| Crystal | Symmetry | Case | Method | Remark | Result | observed |
|---|---|---|---|---|---|---|
| monoclinic Cu2HfSe2Te(110) | #12 | d_slab = 11.5 Å | vdW-DF2 | - | IP 5.61 eV | - |
| SrIrBN | P4/nmm | (100) surface, 13.1 Å film | rMS-RPBEl | doubtful: it includes the strain energy of another functional's geometry | specific surface energy 1.49 J m-2 | - |
| tetragonal ThCuPO(100) | #129 | d_slab = 3.9 Å | BEEF-vdW | doubtful: it includes the strain energy of another functional's geometry | specific surface energy 1.26 J m-2 | - |
| orthorhombic Ta3NbP4(100) | #44 | d_slab = 4.9 Å | DFT (LDA) | doubtful: it includes the strain energy of another functional's geometry | specific surface energy 2.76 J m-2 | - |
| monoclinic USb2O6 | #12 | two-dimensional crystal, 1-layer slab | HSE06+D3(BJ) | - | calculated E_gap 3.79 eV | - |
| tetragonal Sr2Pt4Zn3Al | #115 | Cu_{Pt} (site 2 of 3), doped with 5% copper | DFT (LDA) | - | near-Fermi-level density of states (DOS, window half-width ≈ 0.4 eV) 0.356 states/eV per atom | - |
| monoclinic Sr2YScAg2S2Se4 | #12 | - | DFT (r2SCAN) | - | calculated E_gap 1.53 eV | - |
| orthorhombic Rh2S3 | #60 | - | hybrid DFT (HSE06) | doubtful: it includes the strain energy of another functional's geometry | formation energy per atom -0.71 eV/atom | formation enthalpy = -262.8 kJ/mol, or -0.5447 eV/atom (298 K) |
| NiPd3Cu2Sn2 | Pmmm | - | DFT (r2SCAN) | - | formation energy per atom -0.25 eV/atom | - |
| orthorhombic BaSrIn2P2 | #74 | - | PET-MAD-S 1.6 (machine-learned potential) | - | polycrystalline transverse sound velocity 1.998 km s⁻¹; Debye characteristic temperature from elastic data 210.2 K | - |
| monoclinic Hf5MnSb2 | #15 | V_{Mn}^{×}, 32-atom supercell, elemental reference states | SevenNet-l3i5 (machine-learned potential) | - | E_f 2.09 eV | - |
| Mo2GaC MAX phase | P63/mmc | W substituting for Mo, 1 in 16 | r2SCAN+SOC | - | near-Fermi-level density of states (DOS, window half-width ≈ 0.4 eV) 0.553 states/eV per atom | - |
| LaCN2F | P21/m | (110) surface, 12.6 Å film | hybrid DFT (HSE06) | - | calculated direct gap Eg,dir 4.421 eV | - |
| monoclinic Sc2MnNi2 | #12 | V_{Mn}^{×}, 30-atom supercell, elemental reference states | BEEF-vdW | doubtful: it includes the strain energy of another functional's geometry | E_f 1.27 eV | - |
| orthorhombic Ba3Au | #63 | - | r2SCAN+rVV10 | - | V/N 47.0 Å³ per atom | - |
| Fe3GaAl | R-3m | - | DFT-PBEsol | - | near-Fermi-level density of states (DOS, window half-width ≈ 0.4 eV) 0.749 states/eV per atom; near-EF spin polarization -22.23 %; elastic modulus C11 255.4 GPa; elastic modulus C12 141.5 GPa; elastic modulus C13 45.00 GPa; elastic modulus C33 217.5 GPa | - |
| ZrSn4S10 | - | P substituting for S (site 2 of 5) in a sheet, 1 in 20 | HISS | doubtful | electron affinity χ 5.74 eV | - |
| tetragonal Hf4ZrC2N3(110) | #107 | d_slab = 6.8 Å | DFT (r2SCAN) | - | nearest-neighbor distance averaged over all atoms 2.212 Å; slab thickness between the outermost nuclei 4.801 Å; smallest interatomic separation 2.121 Å | - |
| Y4Ge7 | P21 | neutral Ge vacancy (site 1 of 4), 44-atom cell, Y-rich | SOGGA | doubtful: it includes the strain energy of another functional's geometry | E_f -0.56 eV | - |
| Ta9MoNb2C6 | Cm | close pair | r2SCAN+D3(BJ)-ATM | - | near-Fermi-level density of states (DOS, window half-width ≈ 0.4 eV) 0.312 states/eV per atom | - |
| rhombohedral Y4Ir2Pd(0001) | #166 | d_slab = 15.6 Å | vdW-DF-C09 | - | work function Φ 1.89 eV | - |
| hexagonal TiCoSi | #189 | - | OFR2 | doubtful: the average over energy may be far from the value at the Fermi level itself, and can even change the other way | near-Fermi-level density of states (DOS, window half-width ≈ 0.4 eV) 0.673 states/eV per atom | - |
| monoclinic CoVO4 | #12 | - | DFT-PBEsol | doubtful | CBM effective mass 0.98 m_e | - |
| tetragonal Pt8Ag | #139 | V_{Pt}^{×} (next to 2 Ag and 8 Pt), supercell size: 27 atoms | DFT (r2SCAN) | - | average outward displacement of the defect's nearest neighbors -0.069 Å; maximum host-atom displacement Δr_max 0.120 Å | - |
| trigonal NaRhS2(10-10) | #164 | d_slab = 9.3 Å | hybrid DFT (HSE06) | - | calculated direct gap Eg,dir 1.150 eV | - |
| tetragonal NiMoB | #125 | - | hybrid DFT (HSE06) | - | near-Fermi-level density of states (DOS, window half-width ≈ 0.4 eV) 0.488 states/eV per atom | - |
| monoclinic Mg2Co3CuO6 | #6 | - | DFT-PBEsol | not the ground state | near-Fermi-level density of states (DOS, window half-width ≈ 0.4 eV) 0.841 states/eV per atom; near-EF spin polarization -57.85 %; maximum local spin moment 2.484 μB | - |
| monoclinic LaPtGe2 | #11 | V_{Ge}^{×} (4-fold site), 32-atom supercell, elemental reference states | DFT-PBEsol | - | E_f 1.79 eV | - |
| Cs2CdGeTe4 | I-42m | (100) surface, 18.0 Å film | DFT-PBEsol | - | electron affinity χ 4.22 eV | - |
| Ti3Se4 | P63/m | Nb substituting for Ti, 1 in 12 | hybrid DFT (HSE06) | doubtful: it includes the strain energy of another functional's geometry | ΔE_sub 0.84 eV | - |
| tetragonal YPdAuAg(100) | #119 | d_slab = 8.3 Å | DFT (r2SCAN) | - | work function Φ 3.78 eV | - |
| trigonal Sc6Sn2Si | #157 | - | DFT-PBEsol | - | near-Fermi-level density of states (DOS, window half-width ≈ 0.4 eV) 1.321 states/eV per atom | - |